Calculated properties

With r2SCAN, we obtain for NbCoP2 (Pnma) a ρλ along the worst axis of 32.0 ×10⁻¹⁶ Ω m².

Calculations on VWB2 (#26) with r2SCAN yield a ρλ along the worst axis of 11.9 ×10⁻¹⁶ Ω m².